Q: What does DFT-PBEsol give for the F$_{i}$ defect in bixbyite indium(III) oxide (Ia$\bar{3}$, #206) (q = -1)?
A: The F–In distance to the 3 nearest In neighbors is 2.23 Å, the F–In stretching force constant for the 3 nearest In neighbors is 3.1 eV/Å², the F–O distance to the 3 nearest O neighbors is 2.44 Å, the F–O stretching force constant for the 3 nearest O neighbors is 4.3 eV/Å², the d(F–In) for the 4th nearest In atom is 2.45 Å and the F–In stretching force constant for the 4th nearest In atom is -0.1 eV/Å².